DFT results

Formula & System & Functional & Remark & Result \\
\hline
dehydrated amorphous SiO2 with strained, exposed Si sites and 1.4 free OH/nm² & C atom (bonded to H and 2 C; C-C 1.37 to 1.44 Å) of intact adsorbed MgCp2, coverage 0.69 per nm² & r2SCAN on r2SCAN+rVV10 geometries & one small patch, and a learned potential made the glass; the surface is metastable, as it has a lower form; partly dissociated, with a bond stretched by over 18%; at best metastable, as a reacted form is lower & Bader atomic charge q(C) in the electronic ground state -0.03 e; Bader charge on core-ionised C, counting the hole's positive charge -1.25 e; increase in the adsorbate's Bader electron population with the core hole (an overestimate of the charge transfer) 0.14 \\
β-Si3N4(0001) with 6.0 NH2 and 6.0 NH per nm² & C atom (in a molecule with no bond to the surface; bonded to 3 H and N; one of 10 alike) of intact adsorbed Ta(NMe2)5, coverage 0.67 per nm² & r2SCAN on r2SCAN+rVV10 geometries & - & Bader atomic charge q(C) in the electronic ground state 0.36 e; Bader charge on core-ionised C, counting the hole's positive charge -0.75 e; increase in the adsorbate's Bader electron population with the core hole (an overestimate of the charge transfer) 0.04; spread of the C 1s initial-state shifts across like atoms (highest minus lowest) 0.26 eV \\
clean α-Al2O3(1-102) & C atom (bonded to 3 H and C) of intact adsorbed EtOH, coverage 0.82 per nm² & r2SCAN on r2SCAN+rVV10 geometries & - & Bader atomic charge q(C) in the electronic ground state -0.03 e; Bader charge on core-ionised C, counting the hole's positive charge -1.14 e; increase in the adsorbate's Bader electron population with the core hole (an overestimate of the charge transfer) 0.12 \\
hydroxyl-covered m-HfO2(-111) with terminal OH at 2.3/nm², bridging OH at 2.3/nm² and H2O at 2.3/nm² & C atom (in C4H10AlO; bonded to H, O and 2 C) of the adsorbed product of the step O-H* + AlMe2(OiPr) → O-AlMe(OiPr)* + CH4, coverage 0.76 per nm² & r2SCAN on r2SCAN+rVV10 geometries & the product may have lower forms & Bader atomic charge q(C) in the electronic ground state 0.54 e; Bader charge on core-ionised C, counting the hole's positive charge -0.56 e; increase in the adsorbate's Bader electron population with the core hole (an overestimate of the charge transfer) 0.14 \\